hybrid DFT (HSE06) gives the Al2 Eu1 Ga2(100) surface (space group I4/mmm) (slab thickness = 4.2 Å) a net magnetic moment μ of 1.53 μ_B/atom.